* thermal ALD cycle IrF6 / purge / HCOOH / purge for Ir on Ir(211), doses: 10 Pa for 2 s then 100 Pa for 10 s, with 5 s purges: a mean-field microkinetic model on RPBE//rev-vdW-DF2 (worse than guessing on published processes) (remark: this model missed its lab check; every site acts as a step edge in the model; etching; that may be false, as this functional puts deposition too far uphill) net per-cycle Ir growth at 100 °C -440 atoms/nm², net per-cycle Ir growth at 200 °C -4800 atoms/nm², net per-cycle Ir growth at 300 °C -3900 atoms/nm², net per-cycle Ir growth at 400 °C -4400 atoms/nm²